Simulation summary

According to RPBE//r²SCAN+rVV10, the reaction SiH3* + H* → SiH4(g) (recombinative desorption) at two neighbouring top atoms (Ga-SiH3 and Ga-H) on otherwise H-covered GaN(0001) (H on three top atoms in four, 1.05 nm² cell) (remark: r2SCAN+rVV10 missed its lab check on barriers; a higher saddle may lie on the way; the saddle covers only a later part of the step; the saddle covers only part of the step; the surface rearranged as it relaxed) has a reverse reaction barrier relative to the adsorbed product state of 0.34 eV. According to HSE06-D3(BJ)//r²SCAN+rVV10 with a CCSD(T) cluster correction, the reaction BH3(g) → BH2* + H* (dissociative adsorption) at the two atoms of one dimer (bare Si and bare Si) on otherwise Cl-covered Si(001)-2×1 (2.36 nm² cell) (remark: r2SCAN+rVV10 missed its lab check on barriers; a higher saddle may lie on the way; the saddle covers only a later part of the step; the saddle covers only part of the step) has an E_a,rev of 0.11 eV. According to ωB97M-V//r²SCAN+rVV10, the ligand transfer O* + PF5 → O-PF4* + F*, which hands F to a top Si atom (originally bonded to 4 O) on amorphous SiO2 presenting 1.4 free OH per nm² (simulation cell with a 1.45 nm² cross-section parallel to the surface) (remark: not checked against measurements; one patch of a glass that a learned potential made; other bonds change too; the site is in a strained three-membered ring; the surface is metastable, as it has a lower form) has a reverse reaction barrier of 1.93 eV. According to HSE06-D3(BJ)//r²SCAN+rVV10, the etch step CCl4(g) → CCl3 (on 1 Si) + Cl (on 1 Si), where the CCl3 is held only through its Cl, with no bond from its C to the surface (CCl4 breaking its C-Cl bond) on bare 4H-SiC(11-20) (1.07 nm² cell) (remark: not checked against measurements; a far lower form of the product probably exists) has a reverse reaction barrier of 0.45 eV. At the r²SCAN+rVV10 level, the reaction O-H* + O-SiH(NMe2)2* → (O)2SiH(NMe2)* + HNMe2 (later ligand exchange; following O-H* + SiH(NMe2)3 → O-SiH(NMe2)2* + HNMe2; the grafted Si is bonded to one O of the surface) on hydroxylated m-HfO2(001) (7.6 bridging OH nm⁻²) (calculated in a cell of 1.06 square nanometers) (remark: this method missed its lab check on barriers; a higher saddle may lie on the way; a lower path may exist; the by-product is still bonded) shows a reverse barrier height measured from the adsorbed product state of 0.62 eV. According to HISS, a Si dangling bond (backed by three Si, a centre of the Pb family) near the interface of SiO2 on Si(110) (0.9 Å into the Si from interface 1, total charge 0, reaction: Si• + NH3 → Si-NH2 + H) (remark: one path at one site in one model; the bonds that change differ from those named; the released atom ends up bonded, not free; the products have a lower arrangement; not checked against measurements) has an E_a,rev of 0.46 eV. According to rev-vdW-DF2//r²SCAN+rVV10, the etch step *Al + *OH + HCl(g) + H2O(g) → *Al-Cl + H2O(g) + H2O(g) (HCl turning OH into H2O, with H2O as the proton's relay) on AlN(10-10), with one OH on each top Al and one H on each top N (0.93 nm² cell) (remark: not checked against measurements; a higher saddle may lie on the way; the saddle covers only a later part of the step; the saddle covers only part of the step; the surface is metastable, as it has a lower form) has a ΔE‡_rev (from an intermediate) of 0.64 eV. According to RPBE//r²SCAN+rVV10, the etch step *Al + *OH + HCl(g) → *Al-Cl + H2O(g) (HCl turning OH into H2O) on hydroxylated α-Al2O3(0001), with 5.1 terminal OH and 5.1 bridging OH per nm² (1.37 nm² cell) (remark: not checked against measurements; a barrierless path may exist; a higher saddle may lie on the way; the saddle covers only a later part of the step; the saddle covers only part of the step) has an activation energy of the reverse reaction starting from the adsorbed products of 0.32 eV.